First-principles data

Formula	Space group	Theory	Result
Pd5B2	C2/c	r2SCAN	absorption of a small sphere in water (400 to 700 nm) 19 μm²/μm³; absorption of a small sphere in water (700 to 1350 nm) 4.8 μm²/μm³
EuGe2-type CaSi2	P-3m1	r2SCAN	interband ε2 (3 eV) 13; interband ε2 (5 eV) 8.4
CeInTe2	R-3m	HSE06	calculated band gap 0.6 eV
HfAg4Zn5	P4/mmm	r2SCAN	wavelength (dip in reflectance) 450 nm; reflectance (dip in reflectance) 48 %
La2OSeF2	R-3m	r2SCAN	hole mass (in the ab plane) 1.1 m_e
RhIr2Cu	P4mm	r2SCAN	states at the Fermi level 0.69 per eV per atom
BiMoS	C2/m	r²SCAN+rVV10	absorption of a small sphere in water (400 to 700 nm) 11 μm²/μm³; absorption of a small sphere in water (700 to 1350 nm) 3.8 μm²/μm³
cryolite-type sodium hexafluorogallate	-	HSE06	calculated least direct gap 8.66 eV; calculated band gap with spin-orbit coupling 8.59 eV
Rb2MgCdCl6	R-3m	r²SCAN+rVV10	mean Bader charge (Rb) 0.89 e; mean Bader charge (Mg) 1.74 e; mean Bader charge (Cd) 1.22 e; mean Bader charge (Cl) -0.79 e
Cr2CoPd9	P4/mmm	r2SCAN	log moment slope with log volume 0.49; hydrostatic bulk modulus 170 GPa
BaY6Si3B6O24F2	P3m1	r2SCAN	mean Bader basin volume (Ba) 22.8 Å³; mean Bader basin volume (Y) 12.4 Å³; mean Bader basin volume (Si) 2.7 Å³; mean Bader basin volume (B) 1.2 Å³; mean Bader basin volume (O) 13.3 Å³; mean Bader basin volume (F) 14.5 Å³
NaBi(CO3)2	Pmc21	r²SCAN shifted to the HSE06 gap	onset of direct absorption at 1 per μm 5.75 eV; calculated onset above band gap 0.25 eV; onset of direct absorption at 10 per μm 6.19 eV; direct absorption at 589 nm 0.00 per μm; efficiency of an ideal solar cell 0.5 μm thick by direct absorption 0.0 %
magnesium hexafluorogermanate (MgGeF6)	Fm-3m	r2SCAN	electron effective mass 0.61 m_e
Nb2MoIn	P4/mmm	r2SCAN	states at the Fermi level per eV per atom of its element (Nb 4d) 1.01; states at the Fermi level per eV per atom of its element (Mo 4d) 0.38; states at the Fermi level per eV per atom of its element (In 5s) 0.011; states at the Fermi level per eV per atom of its element (In 5p) 0.12
Mg6PtZn5	P2/m	r2SCAN	resistivity times mean free path along worst axis 15.8 ×10⁻¹⁶ Ω m²
Ca2AgGa3	Fmmm	r2SCAN	states at the Fermi level 0.41 per eV per atom